Within PBEsol, mercury replacing indium (site 3 of 6) in a sheet of ordered In₀.₇₅Ga₀.₂₅Te₀.₁₂₅Se₀.₈₇₅ (substituted fraction x = 1/12) is found to have an EA of 5.53 eV.